Computed values

We ran rev-vdW-DF2 on SiCl₄ adsorbate on the clean (111) surface of rhodium (coverage 1.01 per nm², intact) (remark: at best metastable, as a reacted form is lower in r2SCAN+rVV10) and found that its shortest Cl-Rh bond length between adsorbate and surface is 2.81 Å.